According to r2SCAN, the (0001) surface of Pt2Si3 in P63/mmc (12.1 Å film) has an E_surf of 1.28 J/m². According to EAM (force field), the (010) surface of Fe5Ni in Cmmm (7.8 Å film) has an E_surf of 1.49 J/m².